Computed values

r2SCAN predicts that La$_{3}$B$_{3}$N (P$\bar{1}$) has a weighted surface energy γ̄ (Wulff shape) of 0.92 J/m2, an area fraction of the dominant facet family in the Wulff shape of 17 %, a flatness of the Wulff polyhedron of 1.42, an elongation of the equilibrium crystal habit of 1.04, a sphericity of the Wulff shape of 0.92 and a formation energy of a 5 nm nanoparticle of -0.593 eV/atom.
r2SCAN+rVV10 gives NiBi$_{2}$O$_{4}$ (P2$_{1}$/c) a weighted surface energy γ̄ (Wulff shape) of 0.70 J/m2, an area fraction of the dominant facet family in the Wulff shape of 57 %, a flatness of the Wulff polyhedron of 1, an elongation of the equilibrium crystal habit of 1.32, a sphericity of the Wulff shape of 0.89 and a formation energy of a 5 nm nanoparticle of -1.181 eV/atom.
r2SCAN+U predicts that Mo$_{4}$K$_{3}$O$_{12}$ (R$\bar{3}$) has a weighted surface energy γ̄ (Wulff shape) of 0.31 J/m2, an area fraction of the dominant facet family in the Wulff shape of 74 %, a flatness of the Wulff polyhedron of 1, an elongation of the equilibrium crystal habit of 2.97, a sphericity of the Wulff shape of 0.81 and a formation energy of a 5 nm nanoparticle of -2.057 eV/atom.
r2SCAN gives Y3Sc2Ga3O12 (Ia-3d) a weighted surface energy γ̄ (Wulff shape) of 1.62 J/m2, a flatness of the Wulff polyhedron of 1, an elongation of the equilibrium crystal habit of 1, a sphericity of the Wulff shape of 0.95 and a formation energy of a 5 nm nanoparticle of -3.105 eV/atom.
r2SCAN gives Re$_{2}$WBa$_{2}$O$_{12}$ (C2/c) (remark: with most of the surface rearranged) a weighted surface energy γ̄ (Wulff shape) of 0.29 J/m2, an area fraction of the dominant facet family in the Wulff shape of 39 %, a flatness of the Wulff polyhedron of 1.23, an elongation of the equilibrium crystal habit of 1, a sphericity of the Wulff shape of 0.90 and a formation energy of a 5 nm nanoparticle of -2.371 eV/atom.
r2SCAN+rVV10 predicts that Zn$_{12}$Zr$_{4}$Sr$_{2}$Na (R3m) has a weighted surface energy γ̄ (Wulff shape) of 0.62 J/m2, an area fraction of the dominant facet family in the Wulff shape of 73 %, a flatness of the Wulff polyhedron of 4.77, an elongation of the equilibrium crystal habit of 1, a sphericity of the Wulff shape of 0.62 and a formation energy of a 5 nm nanoparticle of -0.143 eV/atom.
r2SCAN+rVV10 gives Rh$_{2}$AgSe$_{4}$ (Fd$\bar{3}$m) (remark: with most of the surface rearranged) a weighted surface energy γ̄ (Wulff shape) of 0.91 J/m2, a flatness of the Wulff polyhedron of 1, an elongation of the equilibrium crystal habit of 1, a sphericity of the Wulff shape of 0.97 and a formation energy of a 5 nm nanoparticle of -0.275 eV/atom.
r2SCAN gives PuRb$_{2}$O$_{4}$ (I4/mmm) a weighted surface energy γ̄ (Wulff shape) of 0.27 J/m2, an area fraction of the dominant facet family in the Wulff shape of 61 %, a flatness of the Wulff polyhedron of 3.02, an elongation of the equilibrium crystal habit of 1, a sphericity of the Wulff shape of 0.72 and a formation energy of a 5 nm nanoparticle of -2.408 eV/atom.
r2SCAN predicts that GeB$_{3}$O$_{6}$ (Pa$\bar{3}$) (remark: with most of the surface rearranged) has a weighted surface energy γ̄ (Wulff shape) of 0.33 J/m2, an area fraction of the dominant facet family in the Wulff shape of 100 %, a flatness of the Wulff polyhedron of 1, an elongation of the equilibrium crystal habit of 1, a sphericity of the Wulff shape of 0.85 and a formation energy of a 5 nm nanoparticle of -2.239 eV/atom.
r2SCAN gives V7O8 (I-42m) a weighted surface energy γ̄ (Wulff shape) of 1.36 J/m2, an area fraction of the dominant facet family in the Wulff shape of 53 %, a flatness of the Wulff polyhedron of 1.03, an elongation of the equilibrium crystal habit of 1 and a formation energy of a 5 nm nanoparticle of -2.253 eV/atom.
r2SCAN predicts that Hf3GaC2 (P-3m1) has a weighted surface energy γ̄ (Wulff shape) of 1.87 J/m2, an area fraction of the dominant facet family in the Wulff shape of 80 %, a flatness of the Wulff polyhedron of 1, an elongation of the equilibrium crystal habit of 1, a sphericity of the Wulff shape of 0.85 and a formation energy of a 5 nm nanoparticle of -0.692 eV/atom.
r2SCAN+rVV10 gives monoclinic AlGaO$_{3}$ (C2/m) (remark: with most of the surface rearranged) a weighted surface energy γ̄ (Wulff shape) of 1.24 J/m2, an area fraction of the dominant facet family in the Wulff shape of 49 %, a flatness of the Wulff polyhedron of 1.23, an elongation of the equilibrium crystal habit of 1.14, a sphericity of the Wulff shape of 0.83 and a formation energy of a 5 nm nanoparticle of -2.643 eV/atom.
r2SCAN+rVV10 predicts that Bi$_{3}$Hf$_{11}$Cs (P$\bar{3}$m1) has a weighted surface energy γ̄ (Wulff shape) of 0.39 J/m2, an area fraction of the dominant facet family in the Wulff shape of 83 %, a flatness of the Wulff polyhedron of 8.46, an elongation of the equilibrium crystal habit of 1 and a sphericity of the Wulff shape of 0.48.
r2SCAN gives Zn3Sn2Ge5P6 (I-43m) a weighted surface energy γ̄ (Wulff shape) of 0.91 J/m2, a flatness of the Wulff polyhedron of 1, an elongation of the equilibrium crystal habit of 1, a sphericity of the Wulff shape of 0.97 and a formation energy of a 5 nm nanoparticle of -0.046 eV/atom.
r2SCAN+U predicts that SrNiO3 (Pnma) has a weighted surface energy γ̄ (Wulff shape) of 0.96 J/m2, an area fraction of the dominant facet family in the Wulff shape of 49 %, a flatness of the Wulff polyhedron of 1.08, an elongation of the equilibrium crystal habit of 2.49, a sphericity of the Wulff shape of 0.83 and a formation energy of a 5 nm nanoparticle of -1.766 eV/atom.
r2SCAN+rVV10 predicts that SrMgZn3Se5 (P213) has a weighted surface energy γ̄ (Wulff shape) of 0.54 J/m2, a flatness of the Wulff polyhedron of 1, an elongation of the equilibrium crystal habit of 1, a sphericity of the Wulff shape of 0.96 and a formation energy of a 5 nm nanoparticle of -1.066 eV/atom.
r2SCAN+rVV10 predicts that Zr$_{6}$KC$_{4}$Te$_{4}$ (P2/m) has a weighted surface energy γ̄ (Wulff shape) of 0.61 J/m2, an area fraction of the dominant facet family in the Wulff shape of 57 %, a flatness of the Wulff polyhedron of 2.17, a sphericity of the Wulff shape of 0.75 and a formation energy of a 5 nm nanoparticle of -0.867 eV/atom.
r2SCAN+rVV10 gives GaBi$_{3}$O$_{6}$ (Cmc2$_{1}$) a weighted surface energy γ̄ (Wulff shape) of 0.62 J/m2.
r2SCAN+rVV10 predicts that RuNaRb$_{2}$Br$_{6}$ (P2$_{1}$/c) has a weighted surface energy γ̄ (Wulff shape) of 0.29 J/m2, an area fraction of the dominant facet family in the Wulff shape of 20 %, a flatness of the Wulff polyhedron of 1, an elongation of the equilibrium crystal habit of 1.02, a sphericity of the Wulff shape of 0.95 and a formation energy of a 5 nm nanoparticle of -1.243 eV/atom.
r2SCAN+rVV10 predicts that Sc$_{31}$As$_{10}$S$_{30}$ (P$\bar{1}$) has a weighted surface energy γ̄ (Wulff shape) of 0.56 J/m2, an area fraction of the dominant facet family in the Wulff shape of 52 %, a flatness of the Wulff polyhedron of 2.61, an elongation of the equilibrium crystal habit of 1.07, a sphericity of the Wulff shape of 0.74 and a formation energy of a 5 nm nanoparticle of -1.867 eV/atom.
r2SCAN gives NaHf$_{5}$Zr$_{4}$Al$_{6}$C$_{12}$Bi$_{2}$ (P$\bar{3}$m1) a weighted surface energy γ̄ (Wulff shape) of 0.64 J/m2, an area fraction of the dominant facet family in the Wulff shape of 77 %, a flatness of the Wulff polyhedron of 6.46, an elongation of the equilibrium crystal habit of 1 and a formation energy of a 5 nm nanoparticle of -0.579 eV/atom.
r2SCAN predicts that Li6Ca2PbO6 (R-3) has a weighted surface energy γ̄ (Wulff shape) of 0.49 J/m2, an area fraction of the dominant facet family in the Wulff shape of 95 %, a flatness of the Wulff polyhedron of 1, an elongation of the equilibrium crystal habit of 1.23, a sphericity of the Wulff shape of 0.82 and a formation energy of a 5 nm nanoparticle of -2.086 eV/atom.
r2SCAN+rVV10 predicts that ZrInTe (P4/nmm) has a weighted surface energy γ̄ (Wulff shape) of 0.89 J/m2, an area fraction of the dominant facet family in the Wulff shape of 40 %, a flatness of the Wulff polyhedron of 1.55, an elongation of the equilibrium crystal habit of 1, a sphericity of the Wulff shape of 0.88 and a formation energy of a 5 nm nanoparticle of -0.539 eV/atom.
r2SCAN+rVV10 gives GaCsTe$_{2}$ (C2/c) a weighted surface energy γ̄ (Wulff shape) of 0.21 J/m2, an area fraction of the dominant facet family in the Wulff shape of 37 %, a flatness of the Wulff polyhedron of 1.04, an elongation of the equilibrium crystal habit of 2.23, a sphericity of the Wulff shape of 0.85 and a formation energy of a 5 nm nanoparticle of -0.791 eV/atom.
r2SCAN+rVV10 predicts that ordered Hg$_{0.8}$Cd$_{0.2}$Te (P2$_{1}$) has a weighted surface energy γ̄ (Wulff shape) of 0.14 J/m2, an area fraction of the dominant facet family in the Wulff shape of 52 % and a flatness of the Wulff polyhedron of 1.95.
r2SCAN predicts that Sc2AsTe (R-3m) has a weighted surface energy γ̄ (Wulff shape) of 0.59 J/m2, an area fraction of the dominant facet family in the Wulff shape of 97 %, a flatness of the Wulff polyhedron of 1, an elongation of the equilibrium crystal habit of 1.02, a sphericity of the Wulff shape of 0.81 and a formation energy of a 5 nm nanoparticle of -1.385 eV/atom.
r2SCAN gives Ti7V2Sn2C8 (P-3m1) (face: (0 1 7)) a weighted surface energy γ̄ (Wulff shape) of 1.00 J/m2, an area fraction of the dominant facet family in the Wulff shape of 50 %, a flatness of the Wulff polyhedron of 2.67, an elongation of the equilibrium crystal habit of 1, a sphericity of the Wulff shape of 0.72 and a formation energy of a 5 nm nanoparticle of -0.661 eV/atom.
r2SCAN gives Hf$_{4}$NaN$_{5}$ (R$\bar{3}$m) a weighted surface energy γ̄ (Wulff shape) of 1.31 J/m2, an area fraction of the dominant facet family in the Wulff shape of 66 %, a flatness of the Wulff polyhedron of 1.76, an elongation of the equilibrium crystal habit of 1, a sphericity of the Wulff shape of 0.81 and a formation energy of a 5 nm nanoparticle of -1.596 eV/atom.
r2SCAN gives MoO$_{3}$ (R$\bar{3}$) a weighted surface energy γ̄ (Wulff shape) of 0.22 J/m2, an area fraction of the dominant facet family in the Wulff shape of 94 %, a flatness of the Wulff polyhedron of 1.18, an elongation of the equilibrium crystal habit of 1, a sphericity of the Wulff shape of 0.82 and a formation energy of a 5 nm nanoparticle of -1.972 eV/atom.
r2SCAN gives fluorite-type CoSi$_{2}$ (Fm$\bar{3}$m) a weighted surface energy γ̄ (Wulff shape) of 1.77 J/m2, an area fraction of the dominant facet family in the Wulff shape of 62 %, a flatness of the Wulff polyhedron of 1, an elongation of the equilibrium crystal habit of 1, a sphericity of the Wulff shape of 0.91 and a formation energy of a 5 nm nanoparticle of -0.219 eV/atom.
r2SCAN predicts that Zr2In2C (P-3m1) has a weighted surface energy γ̄ (Wulff shape) of 1.03 J/m2, an area fraction of the dominant facet family in the Wulff shape of 45 %, a flatness of the Wulff polyhedron of 1.57, an elongation of the equilibrium crystal habit of 1, a sphericity of the Wulff shape of 0.85 and a formation energy of a 5 nm nanoparticle of -0.462 eV/atom.
r2SCAN predicts that Bi$_{2}$Sn$_{8}$HgIr$_{7}$Rh$_{2}$ (R$\bar{3}$m) has a weighted surface energy γ̄ (Wulff shape) of 0.66 J/m2, an area fraction of the dominant facet family in the Wulff shape of 60 %, a flatness of the Wulff polyhedron of 2.91, an elongation of the equilibrium crystal habit of 1, a sphericity of the Wulff shape of 0.73 and a formation energy of a 5 nm nanoparticle of -0.083 eV/atom.